Computed values

crystal  case  functional  remark  coverage-induced shift of the transition-state energy from its clean-surface value, both relative to the gas phase [eV]
SiH(CH3)3* dissociation to Si(CH3)3* + H* on (CH3)3CN/Mo(110) with 2.9 (CH3)3CN species/nm²  1.75 nm² cell  rev-vdW-DF2  this method missed its lab check on clean surfaces' barriers; the clean surface's value is doubtful; the saddle is mainly another motion than the bond's breaking; the clean surface's cell may differ in width  0.42
Rh(CH2CHCH2)(CO)2* → Rh(CO)2* + CH2CHCH2* on CO/Rh(211) (CO precoverage = 7.5 nm⁻²)  1.07 nm² cell  optB88-vdW//rev-vdW-DF2  the same calculation in rev-vdW-DF2 missed its lab check on clean surfaces' barriers; the layer rearranges into a higher form than its reference, and a lower one may exist; it binds differently on the clean surface; the clean surface's value is doubtful  2.55
reaction Ir(EtCp)(cod)* → Ir(EtCp)* + cod* on Ir(111) precovered with 3.7 NH per nm²  1.61 nm² cell, cod: 1,5-cyclooctadiene  optB88-vdW//rev-vdW-DF2  the same calculation in rev-vdW-DF2 missed its lab check on clean surfaces' barriers; the layer has a lower arrangement that the search missed; the search may have missed a lower arrangement of the layer; only an estimate, as no saddle converged; it binds differently on the clean surface; DFT didn't follow the whole path; the clean surface's value is doubtful  0.68
the reaction Ru(acac)3* + O* → Ru(CH3C(O)CHC(CH2)O)(acac)2* + OH* on Ru(10-15) precovered with 5.9 O per nm²  1.69 nm² cell, acac: acetylacetonate  rev-vdW-DF2  this method missed its lab check on clean surfaces' barriers; the layer rearranges into a higher form than its reference, and a lower one may exist; the search may have missed a lower arrangement of the layer; the clean surface's cell may differ in width  3.08